First-principles data

Task: estimate the HSE06 on r²SCAN geometries result for a Zn atom (neighbours O at 1.87, 1.91 and 1.93 Å; nearest metal Ga at 3.16 Å; 2.49 Å from the defect) at interstitial H (charge 0; as H on metal; nearest metals Zn at 1.7 Å, In at 2.2 Å, Zn at 2.5 Å, Ga at 2.8 Å and In at 3.1 Å) in amorphous InGaZnO4 of low density (5.24 g/cm³) (remark: a learned potential made the glass; the structure isn't a minimum in HSE06; this form is never the stable one in HSE06).
Answer: s-like net spin within the atom's PAW radius -0.002 electrons, p contribution to the atom's net spin in its projector augmented-wave (PAW) sphere -0.002 electrons and d contribution to the atomic spin moment inside the PAW sphere 0.002 electrons